SrGa2P2 (R-3m) by DFT-HSE06 => magnetic moment per atom 0.00 μB per atom
Cu2ZnSiSe4 (Pmn21) by an independent-particle absorption spectrum (r2SCAN+rVV10, shifted to HSE06's gap) => calculated offset of the absorption edge above Eg 0.23 eV, birefringence at a wavelength of 589 nm 0.203, n at 589 nm 2.99
ZnInAlS4 (I-4) by r2SCAN+rVV10 => ΔHf -1.01 eV per atom
BaTe3O8 (P42/m) by DFT-r2SCAN => electronic part of the relative permittivity at the r²SCAN level 4.75
ordered Mg0.25Cd0.75Te (Amm2) by r2SCANh => magnetic moment per atom 0.00 μB per atom
ilmenite-type CuVO3 (R-3) by AMSET without the carriers' screening of phonons (r2SCAN's bands fitted to HSE06's, with spin-orbit coupling) => fraction of electron scattering due to polar phonons in the pure crystal at 600 K 89 %, best-to-worst-axis S²σ ratio at 600 K from AMSET, at the electron concentration that maximizes the best-axis S²σ 3.3, AMSET-calculated best-axis power factor (PF) at 600 K, maximized over electron concentration 13.3 μW/(cm K²), σ (AMSET, ne = 10¹⁹ cm⁻³, T = 600 K) 3 S/cm, electron drift mobility μ computed using AMSET at a carrier density of 10¹⁹ cm⁻³ and 600 K 2 cm²/(V s)
Ca3Bi2Te6 (R-3m) by r2SCANh (remark: without LO-TO splitting) => highest optical phonon frequency at Γ 227 cm⁻¹
PrVO4 (I41/amd) by DFT-r2SCAN => shear modulus of elasticity 40 GPa, Young's modulus 109 GPa
RbCuHfSe3 (P21/m) by DFT-r2SCAN => lattice thermal conductivity along the a axis at 300 K from the Boltzmann transport equation with r2SCAN 0.78 W/m·K, phonon thermal conductivity along b at 300 K from r²SCAN Boltzmann transport calculations 2.29 W/m·K, r2SCAN BTE lattice thermal conductivity along c at 300 K 0.85 W/m·K, Λ at κ_cum/κL = 0.5 (r2SCAN phonon BTE, 300 K) 19.1 nm, isotopically pure average lattice thermal conductivity at 300 K (r2SCAN, BTE) 1.42 W/m·K, 4-phonon to total scattering rate ratio for heat-carrying modes (phonon BTE, r2SCAN, 300 K) 11.2 %
Sc3AgS (Cmcm) by DFT-HSE06 => calculated band gap 0.00 eV
ordered Rb1.5Na0.5Te (Ibam) by G0W0 from r2SCAN, with spin-orbit coupling where it matters, averaged at 300 K, over all directions => average effective mass of holes in one-shot GW 9.473 m_0
Sc2(CN2)3 (R-3c), temperature: 300, grain: 20, mass of: Sc, mass: 114.8 by Boltzmann equation in the hybrid HSE06, with Sc's mass set to 114.8 => mean LTC at 300 K and 20 nm grain size from BTE calculations with the HSE06 hybrid functional after changing one element's atomic mass 2.45 W/m·K
Si2BP (I-42d) by G0W0 from r2SCAN => one-shot GW gap Eg to which the spectrum is adjusted 1.07 eV, calculated QP gap at the G0W0 level 1.07 eV
CaNb2O4 (Pbcm) by DFT-HSE06 => calculated Eg^dir 2.36 eV, calculated band gap including spin-orbit coupling 2.08 eV
Hf4MoN4 (I4/m) by DFT-r2SCAN => shear modulus of elasticity 155 GPa, Young's modulus 387 GPa
Yb2Cr2C3 (C2/m) by DFT-r2SCAN (remark: the magnetic order is undecided) => maximum atomic magnetic moment μ_max 0.70 μ_B, magnetisation μ0M 0.00 T, abs(P(EF)) 0.00 %, E(lowest non-FM order) − E(FM) -2 meV per magnetic atom
CoGa4Al(100) (I4/mcm), no spin by DFT-r2SCAN => E_surf 1.06 J/m^2
ZrWMo(101) (Imma) by DFT-r2SCAN => E_surf 3.00 J/m^2
Dy4MgS7 (Cm) by DFT-r2SCAN (remark: 4f moments left out) => magnetic moment per atom 0.00 μB per atom
B2 CoAl (Pm-3m) by DFT (LDA) => repulsive spin-fluctuation interaction strength μs 0.30
SrPbO2(22-1) (C2/c) by DFT-r2SCAN => E_surf 0.46 J/m^2
zircon LuVO4 by BSE on r2SCAN => oxygen K-edge XANES linear dichroic signal 1.54 Mb, energy of the first O K-edge peak below the conduction band minimum (BSE) 2.3 eV
Al2TeSe (R3m), gap: G0W0, wavelength: 589, thickness: 500 by an independent-particle absorption spectrum with spin-orbit coupling (r2SCAN, with G0W0's shift) => calculated blueshift of the optical absorption onset from the electronic band gap, spin–orbit effects included 0.69 eV, n(589 nm) with SOC 2.71, Δn (589 nm, with SOC) 0.138
BiCuMg30O32 (P4/mmm) by DFT-HSE06 => ΔHf -2.61 eV per atom